La4Co2PdAuC2 (I4/mmm) was studied in TPSS (remark: doubtful: it includes the strain energy of another functional's geometry), where its formation energy equals -0.41 eV per atom.
Within BLYP, orthorhombic WCr intermetallic (Imma, no. 74) (remark: doubtful: it includes the strain energy of another functional's geometry) is found to have a formation energy of 0.12 eV per atom.
Sc-site W in tetragonal scandium niobium silicide Sc$_{2}$NbSi$_{2}$ (P4/mbm, no. 127) (1-in-12 replacement) was studied in TM, where its density of electronic states g(E) within roughly 0.4 eV on either side of the Fermi level equals 0.732 states/eV per atom.
Pt-site Cr in cubic platinum nitride PtN$_{2}$ (Pa$\bar{3}$, no. 205) (1-in-8 replacement) was studied in r²SCAN+rVV10 (remark: doubtful: the moment doesn't fit the electron count, so bands are partly filled on this k-mesh), where its calculated largest spacing between adjacent energy levels near the Fermi level equals 1.005 eV and its calculated E$_{LUMO}$ − E$_{HOMO}$ equals 0.000 eV.
As-site Sn in orthorhombic CoAsO$_{4}$ (Pnc2, no. 30) (1-in-4 replacement) was studied in r²SCAN+rVV10, where its total spin magnetic moment of the cell equals 1 μB and its largest local magnetic moment (spin contribution) equals 0.561 μB.
Within GGA-PBEsol, monoclinic Nb$_{5}$Rh intermetallic (P2/m, no. 10) is found to have a density of electronic states g(E) within roughly 0.4 eV on either side of the Fermi level of 0.837 states/eV per atom, a VRH shear modulus G of 65.49 GPa, a Young's modulus (Voigt–Reuss–Hill average) of 177.4 GPa, a Hill-averaged Poisson ratio of 0.354, a speed of sound (longitudinal, polycrystalline) of 5.562 km s⁻¹ and a transverse sound velocity v$_{t}$ of the polycrystalline aggregate of 2.644 km s⁻¹.
cubic titanium aluminum carbide Ti$_{6}$Al$_{2}$C (Fm$\bar{3}$m, no. 225) was studied in BEEF-vdW, where its density of electronic states g(E) within roughly 0.2 eV on either side of the Fermi level equals 1.202 states/eV per atom, its spin polarisation near the Fermi level equals -35.48 % and its largest local magnetic moment (spin contribution) equals 0.228 μB.
Within HSE, hexagonal francium manganese bromide FrMnBr$_{3}$ (P6$_{3}$/mmc, no. 194) (remark: not the ground state) is found to have a volume of 35.4 Å³ per atom.
Within GGA-PBEsol, Ge-site Pb in trigonal scandium nickel gallium germanide Sc$_{3}$NiGa$_{3}$Ge$_{2}$ (P31m, no. 157) (1-in-6 replacement) is found to have a density of electronic states g(E) within roughly 0.4 eV on either side of the Fermi level of 0.490 states/eV per atom.
S-site Se in orthorhombic cesium copper sulfide CsCuS (Cmcm, no. 63) (1-in-12 replacement) was studied in GGA-PBEsol, where its substitution energy E$_{sub}$ equals 0.26 eV.
Within GGA-PBEsol, orthorhombic CaCoGa$_{4}$ intermetallic (Pmma, no. 51) is found to have a formation energy of -0.44 eV per atom.
Within HSE, rhombohedral YScCS(11$\bar{2}$0) (R3m, no. 160) (film 8.9 angstroms in thickness) is found to have an electron affinity (EA) of 2.94 eV.
The (101) surface of Hf2Ni (I4/mcm) (10.0 Å film) was studied in TM (remark: doubtful: it includes the strain energy of another functional's geometry), where its E$_{surf}$ equals 2.34 J m-2.
F-site Se in tetragonal KBrF$_{4}$ (I4/mcm, no. 140) (1-in-16 replacement) was studied in r²SCAN+rVV10, where its total spin magnetic moment of the cell equals 1 μB and its largest local magnetic moment (spin contribution) equals 0.520 μB.
monoclinic In$_{3}$Ga$_{3}$P$_{2}$As$_{4}$ (Pm, no. 6) was studied in PET-OMat-S (machine-learned potential), where its VRH shear modulus G equals 32.17 GPa, its Young's modulus (Voigt–Reuss–Hill average) equals 81.21 GPa, its highest Γ-point phonon frequency of the simulation cell equals 315.1 cm⁻¹, its mixing energy relative to In$_{3}$PAs$_{2}$ and Ga$_{3}$PAs$_{2}$ in the Pm structure equals 20.59 meV/atom, its Hill-averaged Poisson ratio equals 0.262 and its Vickers hardness (empirical model) equals 4.857 GPa.
hexagonal manganese germanide Mn$_{3}$Ge(10$\bar{1}$1) (P6$_{3}$/mmc, no. 194) (film 9.0 angstroms in thickness) was studied in GGA-PBEsol (remark: doubtful), where its work function equals 3.90 eV.
A neutral Na-on-Li antisite in monoclinic NaLiH$_{2}$S$_{2}$ (C2, no. 5) (24-atom supercell) was studied in HSE, where its mean outward relaxation of the nearest neighbours around the defect equals 0.149 Å and its maximum host-atom displacement Δr$_{max}$ equals 0.206 Å.
Within SevenNet-0 (machine-learned potential), tetragonal beryllium copper iodide BeCu$_{2}$I$_{4}$ (I$\bar{4}$2m, no. 121) is found to have an elastic stiffness coefficient c$_{44}$ of 15.07 GPa, a Hill-averaged Poisson ratio of 0.290, a speed of sound (longitudinal, polycrystalline) of 2.591 km s⁻¹, a transverse sound velocity v$_{t}$ of the polycrystalline aggregate of 1.409 km s⁻¹ and a Debye temperature derived from elastic moduli of 150.3 K.
Within BLYP, rhombohedral cesium platinum fluoride CsPtF$_{6}$(11$\bar{2}$0) (R$\bar{3}$m, no. 166) (film 12.0 angstroms in thickness) (remark: doubtful: it includes the strain energy of another functional's geometry) is found to have an E$_{surf}$ of 0.10 J m-2.
A (10$\bar{1}$0)-oriented surface of hexagonal YRhZn intermetallic (P$\bar{6}$2m, no. 189) (film 12.2 angstroms in thickness) was studied in GGA-PBEsol, where its E$_{surf}$ equals 1.51 J m-2.
BSe (Fmm2) was studied in DFT-LDA, where its hole conductivity effective mass (directional harmonic mean) equals 0.704 m_e.
As-site Sb in monoclinic AsP$_{3}$ (Cm, no. 8) (1-in-12 replacement) was studied in SevenNet-l3i5+D3(BJ) (machine-learned potential), where its substitution energy E$_{sub}$ equals -0.01 eV.
Within GGA-PBEsol, Sr2Ca6SiGe3 (Pm) is found to have a calculated band gap of 0.33 eV.
Within GGA-PBEsol, trigonal magnesium lanthanum copper phosphide MgLaCuP$_{2}$ (P3m1, no. 156) is found to have a bulk elastic modulus of 84 GPa.
monoclinic Sn$_{3}$Si$_{4}$C$_{3}$ (Cm, no. 8) was studied in HSE, where its density of electronic states g(E) within roughly 0.4 eV on either side of the Fermi level equals 0.143 states/eV per atom.
Hf-site Nb in tetragonal Hf$_{2}$TiNi intermetallic (P4/mmm, no. 123) (1-in-16 replacement) was studied in r²SCAN, where its density of electronic states g(E) within roughly 0.4 eV on either side of the Fermi level equals 0.980 states/eV per atom.
Within r²SCAN+SOC, Au substituting for Ag in Ru6CoAg (P4/mmm) (1 in 4) is found to have a density of electronic states g(E) within roughly 0.4 eV on either side of the Fermi level of 1.212 states/eV per atom.
A (100)-oriented surface of tetragonal Ta$_{2}$AuAl intermetallic (I4/mmm, no. 139) (film 5.8 angstroms in thickness) was studied in HSE, where its work function equals 4.14 eV.
Se-site Sb (next to 1 Cu) in orthorhombic cesium lanthanum copper selenide CsLa$_{2}$CuSe$_{4}$ (Cmcm, no. 63) (1-in-16 replacement) was studied in r²SCAN+D3(BJ)-ATM, where its total spin magnetic moment of the cell equals 1 μB and its largest local magnetic moment (spin contribution) equals 0.227 μB.
Within r²SCAN, a (010)-oriented surface of orthorhombic LaYCo$_{2}$ intermetallic (Amm2, no. 38) (film 10.0 angstroms in thickness) is found to have an E$_{surf}$ of 1.29 J m-2.
Sc2BiS (R-3m) was studied in HSE, where its density of electronic states g(E) within roughly 0.4 eV on either side of the Fermi level equals 0.394 states/eV per atom.
Nb-site Ir (6-fold site) in hexagonal perovskite Ba$_{5}$Nb$_{4}$O$_{15}$ (1-in-4 replacement) was studied in r²SCAN, where its lattice constant a equals 5.779 Å, its c equals 11.80 Å, its ⟨d$_{NN}$⟩ (dopant site, 6-fold coordination) equals 1.987 Å and its relative change in volume per atom equals -1.249 %.